According to r²SCAN+rVV10, a (11-20)-oriented rhombohedral YInSe3 surface [R3m] has a surface energy of 0.75 J/m2.
At the r²SCAN+rVV10 level, the (001) surface of PdGa15Ge4Sb8Te4 [Cm] shows a surface energy of 0.74 J/m2.
At the r²SCAN+rVV10 level, a (102)-oriented tetragonal MgHgZn2Se4 surface [I-4] shows a surface energy of 0.50 J/m2.
At the DFT (r2SCAN) level, the (010) surface of OsMo17N36 [Cm] shows a surface energy of 2.76 J/m2.
According to DFT (r2SCAN), a (100)-oriented orthorhombic LaNi2Al5 surface [Immm] (NM calculation) has a surface energy of 1.58 J/m2.
According to r²SCAN+rVV10, the (10-11) surface of SrPd3Cu2 [P6/mmm] has a surface energy of 1.68 J/m2.
At the r²SCAN+rVV10 level, a (210)-oriented diamond cubic Sn surface shows a surface energy of 0.79 J/m2. Measurements on Sn (phase not stated) find a mean surface energy of 0.68 J/m² (at melting point).
At the DFT (r2SCAN) level, a (11-20)-oriented trigonal ZnHfN2 surface [P3m1] shows a surface energy of 1.72 J/m2.
At the DFT (r2SCAN) level, a (111)-oriented orthorhombic Os3PtAl4 surface [Pmmm] shows a surface energy of 2.53 J/m2.
According to r²SCAN+rVV10, the (310) surface of Hg2CdSeS2 [Cmc21] (remark: perhaps lowered by a distortion) has a surface energy of 0.36 J/m2.
According to DFT (r2SCAN), the (201) surface of ThCo2Ni3 [Cmmm] has a surface energy of 2.02 J/m2.
At the DFT (r2SCAN) level, a (0001)-oriented hexagonal Nb2Mo3Ga3 surface [P6_3/mcm] shows a surface energy of 1.65 J/m2.